Calculated properties

* adsorbed CH3CH(CH3)NCCH3 on Al-terminated NiAl(100): RPBE//rev-vdW-DF2 (remark: the same calculation in rev-vdW-DF2 missed its lab check) formation energy (against CH4(g), NH3(g) and H2(g)) 4.43 eV
* cubic yttrium sesquioxide [Ia-3, #206], nearest-neighbor H_{i}–Hf_{Y} pair, charge +1, spin 1/2, on the Y site with 6 O at a mean 2.28 Å, about C1 symmetry, nucleus: O with 4 Y at 2.27 to 2.33 Å and 1 H at 2.38 Å, 2.38 Å from the atom with the most spin: r2SCAN on HSE06 geometries (remark: this charge is never the stable one; in a test radical the isotropic part was over 25% off the all-electron value) isotropic ¹⁷O hyperfine coupling a -26.9 MHz, axial ¹⁷O hyperfine coupling b (A∥ = a + 2b) -16.4 MHz
* zirconium(IV) carbide [Fm-3m, #225], Ag_{C} defect: RPBE on r2SCAN geometries (remark: not checked against measurements) solution energy (against bulk Ag and diamond) 4.34 eV
* clean InAs(001)-β2(2×4), reaction AsH3(g) → AsH2* + H* (dissociative adsorption; AsH2 goes to the In atom and H to the As atom) at a threefold atom at the trench's edge and the dimer atom that it bears (bare In and bare As), 2.96 nm² cell: transition-state theory on RPBE//r2SCAN+rVV10 (remark: r2SCAN+rVV10 missed its lab check on barriers) log10 of the rate of crossing the barrier in s⁻¹ (from the gas at 1 Torr, per free site, 400 °C) -4.5, log10 of the rate of crossing the barrier in s⁻¹ (from the gas at 1 Torr, per free site, 550 °C) -3.2, log10 of the rate of crossing the barrier in s⁻¹ (from the gas at 1 Torr, per free site, 700 °C) -2.2
* indium monophosphide [F-43m, #216], ordered alloy with Mg substituting for 1 of 8 In atoms, electrically neutral F-43m cell of In7MgP8, tensile test along [111], fully relaxed apart from the imposed strain: r²SCAN volume change (at 1% tensile strain) 0.4 %, volume change (at 2.5% tensile strain) 1.1 %, volume change (at 5% tensile strain) 2.2 %, volume change (at 7.5% tensile strain) 3.6 %, volume change (at 10% tensile strain) 5.1 %, volume change (at 12.5% tensile strain) 6.8 %
* adsorbed NF3 on hydroxylated bixbyite-type In2O3(111), 3.4 bridging OH/nm², coverage 0.56 × 10¹⁴ cm⁻², molecular state: HSE06-D3//r2SCAN+rVV10 (remark: not checked against measurements; at best metastable, as a reacted form is lower in r2SCAN+rVV10) adsorption energy (negative if bound) -0.27 eV
* amorphous InGaZnO_x (In/Ga/Zn molar ratio 1/1/4), O atom (bonded to 1 In, 1 Ga and 2 Zn; 3.21 Å from the defect) at interstitial H (charge -1; as H on metal; nearest metals Zn at 1.6 Å, Zn at 1.7 Å, In at 2.9 Å, In at 2.9 Å and Zn at 3.0 Å): r²SCAN (remark: such values missed their lab check; a learned potential made the glass; usually not the lowest form at this charge) quadrupole coupling C_Q of ¹⁷O 1.88 MHz, field-gradient asymmetry η 0.58
* β-gallium sesquioxide [C2/m, #12], nearest-neighbor Fe_{Ga}–Cl_{O} pair, lowest-energy structure taken separately for each charge: r²SCAN (remark: not checked against measurements) transition level above valence band (+1/0) 2.45 eV, pressure coefficient of the transition level's height above the valence band (+1/0) 13 meV/GPa, pressure coefficient of the transition level's depth below the conduction band (+1/0) 32 meV/GPa
* e + Mn(NH2)(CO)3 → NH2 + Mn(CO)3+ + 2e (dissociative ionization, gas phase): PBE0-D3(BJ)//ωB97X-D3(BJ) (remark: not checked against measurements) thermochemical threshold energy at 0 K 9.72 eV
* surface-hydroxylated m-ZrO2(-111) (4.5 OH_br/nm²), C atom (bonded to 3 H and C) of intact adsorbed SiMe3(OEt), 0.75 nm⁻² coverage: r2SCAN on r2SCAN+rVV10 geometries (remark: a bond of the surface opens) Bader charge of C (ground state) 0.02 e, Bader charge of C (with the core hole, counting its charge) -1.11 e, adsorbate's gain of Bader electrons with the core hole (which overstates the charge transfer) 0.08
* Si0.75Ge0.25(001)/SiO2 heterostructure with the Si0.75Ge0.25 epitaxially strained to Si, O atom (bonded to 2 Si at 1.62 to 1.66 Å with an angle of 129°; 5.2 Å from the defect's centre; 0.8 Å into the amorphous SiO2 from the interface) at interstitial H (charge 0; spin moment 1 μB; 0.9 Å into the amorphous SiO2 from the interface) in a stack: PBEsol ΔSCF on HSE06 geometries (remark: atoms' shifts narrowly missed their lab check; one small model of the interface; the alloy is an ordered stand-in; the mean of any spin-split line) core-level O 1s binding-energy shift (relative to the same atom without the defect) -0.10 eV
* Si(110), with one H on each top Si atom, then modified (H replaced by F: 2.4 per nm²), recoil ejection of SiF from the surface, kick along the outward normal to the group SiF as a whole, which has 3 Si-Si bonds to the surface and whose Si lies 1.31 Å below the highest atom, 1.25 nm² cell at 0 K: RPBE on r2SCAN geometries (remark: the same calculation in r2SCAN missed its lab check on differences between elements' cohesive energies) frozen-atom removal energy (to take neutral SiF far away with every atom frozen) 5.80 eV
* interstitial O near the interface of HfSiO4 on Si(001), 0.5 Å into the Si from interface 2, the lower (001) face of Si against HfSiO4, bonded to 3 Si at charge +2, bonded to 2 Si at charge -2: HSE (remark: one site in one model; its rebonding leaves an atom further out short of a bond; not converged with the cell's size; its depth differs with its charge; this method missed its lab check) effective correlation energy U (charge 0) 6.23 eV
* Si-Si bond cleavage in Si(OH)3-SiF3 (a cluster model of silicon) by OH⁻ in aqueous solution, 3 additional explicit water molecules, 1 M etchant, associative mechanism: LC-ωPBE-D3(BJ)/SMD//B3LYP-D4 (remark: this method missed its lab check) Gibbs energy of the fourth transition state relative to the separated reactants (Si-O forms and 2 H transfers, 25 °C) 11.2 kJ/mol, Gibbs energy of the product complex relative to the separated reactants (25 °C) -108.4 kJ/mol
* B4 zinc monoxide, Rh_{Zn} defect, charge +1, spin 1, about C3v symmetry, nucleus: Zn with 4 O at 1.96 to 1.97 Å, 3.34 Å from the atom with the most spin, mean of 6 alike: PBEsol on HSE06 geometries (remark: the isotropic part lacks core polarization) isotropic ⁶⁷Zn hyperfine coupling a 2.80 MHz, axial ⁶⁷Zn hyperfine coupling b (A∥ = a + 2b) -0.62 MHz
* cubic zinc telluride, Sn_{Zn} defect, neutral, off-site Sn, vacancy–interstitial-like, defect concentration 1×10²⁰ cm⁻³: PBEsol (partly with r2SCAN force constants) + T-matrix and Boltzmann transport (remark: the same calculation in r2SCAN missed its lab check) mean phonon-defect scattering rate from the mass change alone (0.5 THz) 0.020 ns⁻¹, mean phonon-defect scattering rate from the mass change alone (1 THz) 0.88 ns⁻¹, mean phonon-defect scattering rate from the mass change alone (1.5 THz) 12 ns⁻¹, mean phonon-defect scattering rate from the mass change alone (2 THz) 7.2 ns⁻¹